DFT results

process CdI(g) + e⁻ → Cd⁺(g) + I(g) + 2e⁻ / CCSD(T)//ωB97X-D3(BJ) (remark: not checked against measurements) / minimum energy thermochemically required for the reaction at 0 K 9.82 eV
the gas-phase dissociative ionization e⁻ + Zn(CH2tBu)Cl → Zn(CH2tBu) + Cl⁺ + 2 e⁻ / B2GP-PLYP-D3(BJ)//ωB97X-D3(BJ) (remark: not checked against measurements) / minimum energy thermochemically required for the reaction at 0 K 17.50 eV
the gas-phase dissociative electron attachment e⁻ + HfCl3(OEt) → HfCl3 + OEt⁻ / ωB97M-V//ωB97X-D3(BJ) (remark: not checked against measurements) / minimum energy thermochemically required for the reaction at 0 K 3.79 eV
the gas-phase dissociative electron attachment e⁻ + GaH3(thf) → GaH3⁻ + THF, thf: tetrahydrofuran / B2GP-PLYP-D3(BJ)//ωB97X-D3(BJ) (remark: not checked against measurements) / minimum energy thermochemically required for the reaction at 0 K 0.54 eV
gas-phase dissociative ionization e⁻ + tBuCHO → (CH3)3CCO⁺ + H + 2 e⁻, parent molecule: 2,2-dimethylpropanal / CCSD(T)//ωB97X-D3(BJ) / minimum energy thermochemically required for the reaction at 0 K 10.22 eV
gas-phase dissociative electron attachment e⁻ + BCl(NEt2) → BCl + NEt2⁻ / B2GP-PLYP-D3(BJ)//ωB97X-D3(BJ) (remark: not checked against measurements) / minimum energy thermochemically required for the reaction at 0 K 3.09 eV
gas-phase dissociative ionization e⁻ + SiF3(OiPr) → SiF2(OiPr) + F⁺ + 2 e⁻ / B2GP-PLYP-D3(BJ)//ωB97X-D3(BJ) (remark: not checked against measurements) / minimum energy thermochemically required for the reaction at 0 K 24.35 eV
gas-phase dissociative ionization e⁻ + tBuBr → tBu⁺ + Br + 2 e⁻, parent molecule: tert-butyl bromide / CCSD(T)//ωB97X-D3(BJ) / minimum energy thermochemically required for the reaction at 0 K 9.79 eV